First-principles data

r2SCAN+rVV10 predicts that the band of the O-H stretch of weakly hydrogen-bonded OH bonded to Si (the higher in wavenumber of 2 such; one mode per cell) at the reacting site before the step O-SiMe3* + Sn(NMe2)4 → O-Sn(NMe2)3* + SiMe3(NMe2) (earlier: SiMe3(NMe2) binds at O-H and loses NMe2 as HNMe2) on OH-terminated α-cristobalite SiO$_{2}$(101) with 4.9 single Si-OH groups per nm² (A$_{cell}$ = 1.6 nm²) (remark: such values missed their lab check in r2SCAN+rVV10) has a harmonic wavenumber of 3760 cm-1 and a harmonic wavenumber with D in place of H of 2739 cm-1.